Calculated properties

The recoil ejection of H from the surface of fully H-terminated Si(111) surface dosed with a further 5.2 H atoms per nm² (topmost H, bonded to 1 surface Si atom, initial velocity along the outward normal, 1.15 nm² supercell, T = 0 K) was studied in RPBE on r2SCAN geometries (remark: the same calculation in r2SCAN missed its lab check on differences between elements' cohesive energies), where its neutral H removal energy at frozen geometry equals 3.69 eV.